Simulation summary

freestanding (111)-oriented ZrO2 thin film 5 cation layers thick, cut from the ferroelectric orthorhombic Pca2_1 phase, polar axis c, with 1 HCl taken up on each face per 46 Å² cell | r²SCAN+rVV10 (remark: not checked against measurements; includes the effect of the field from its faces' net charge; it may have no barrier to the lower form; only metastable) | half the slab's total excess 2D stress along the 7.17 Å lattice vector (tensile positive) 0.72 N/m | magnitude of the excess shear force per unit length per face along the 7.17 Å cell edge 0.05 N/m